DFT results

Q: What does rev-vdW-DF2 give for MgCdZn$_2$Te$_4$ (I$\bar{4}$) (remark: doubtful: it includes the strain energy of another functional's geometry)?
A: The energy relative to the composition-weighted average of MgZnTe$_2$ and CdZnTe$_2$ in their I$\bar{4}$2d forms is 0.392 meV atom⁻¹.